Calculated properties

PET-MAD-S 1.6 (machine-learned potential) run on Ba4Mg3Zn (P4/mmm) finished: mean atomic volume = 39.6 Å³ per atom
HSE06 run on Cd3Sn2Se2Te3 (C2/m, no. 12), -1.5% (001) biaxial strain finished: mean atomic volume = 27.5 Å³ per atom